According to HSE06-D3(BJ)//r2SCAN+rVV10, the reaction O-Si(OEt)3* + NH2 → O-Si(OEt)2(OCHMe)* + NH3 (hydrogen abstraction by a radical; following O-H* + Si(OEt)4 → O-Si(OEt)3* + EtOH; the grafted Si is bonded to one O of the surface) on α-cristobalite SiO2(101) with 4.9 single silanols per nm² (1.63 nm² cell) has a lowest unoccupied eigenvalue of the final-state slab (E_vac = 0, any gas-phase product removed) of -1.15 eV.